DFT results

crystal & space group & theory & average plasma frequency ω_p [eV] \\
\hline
LaCu4PO & Cmcm, #63 & r2SCAN+rVV10, from the Fermi surface & 3.68 \\
Y5Ge3 & P6_3/mcm, #193 & PBEsol, from the Fermi surface & 1.66 \\
InHf4N3 & P6_3/mmc, #194 & r2SCAN, from the Fermi surface & 2.87 \\
ThTe & P-6m2, #187 & r2SCAN+rVV10, from the Fermi surface & 1.54 \\
Y4Ru3Cl2 & I4/mmm & r2SCAN+rVV10, from the Fermi surface & 3.38 \\
Ti5Ru4Cu4 & I4/mmm, #139 & r2SCAN, from the Fermi surface & 3.09 \\
Ba5Ac2Nb16O40 & Pm, #6 & r2SCAN, from the Fermi surface & 2.16 \\
Sr2YCu3O7 & Pmmm, #47 & r2SCAN, from the Fermi surface & 2.40 \\